Crystal, Space group, Case, Functional, Remark, ²⁹Si isotropic hyperfine coupling constant [MHz], Axial component b of the ²⁹Si hyperfine tensor (A∥ = a + 2b) [MHz]
4H-silicon carbide, "P6_3mc, No. 186", "B–Be complex (B(C)–Be(Si)), 4H polytype, charge -2, spin 1/2, on the hexagonal site of Si and the quasi-cubic site of C, about Cs symmetry, nucleus: Si with 3 C at 1.89 to 1.91 Å and 1 B at 1.91 Å, 1.91 Å from the atom with the most spin", DFT-HSE06, the isotropic part lacks core polarization, 22.8, 1.27
c-silicon, -, "S–Zn complex (S(Si)–Zn(Si)), charge +1, spin 1/2, about Cs symmetry, nucleus: Si with 4 Si at 2.36 to 2.37 Å, 3.83 Å from the atom with the most spin, mean of 2 alike", r2SCAN on HSE06 geometries, probably depends on the cell's size; the isotropic part lacks core polarization, -10.3, -3.91